DFT results

W2SSe3 (Pmn21) by PET-OMat-S+D3(BJ) (machine-learned potential) => volume per atom 19.4 Å^3/atom
NiPS3 (C2/m, monoclinic), uniaxial strain ∥ [100]: +3% by DFT-r2SCAN (remark: not the ground state) => magnetic moment per atom 0.40 μB/atom